Calculated properties

With PBEsol+SOC, we obtain for Zr4Ni5Ag3Sn4 (P-43m) (on the lattice of Zr4Ag3Pd5Sn4) a density of electronic states g(E) within roughly 0.4 eV on either side of the Fermi level of 0.440 states/eV per atom.